- Ru (P6_3/mmc), atomic carbon adsorbed on the (0001) surface, C in a mid-terrace fcc site, bound to 3 terrace Ru atoms, one C per 8.1 Å of step, close-packed A step (square microfacet), unreconstructed vicinal (01-19) surface, alternating A and B steps, mean terrace width 10.5 Å: GGA-PBEsol (remark: not checked against measurements; on a coarse k-mesh; may be a saddle) relative energy ΔE with respect to the preferred site in the middle of the terrace 0.71 eV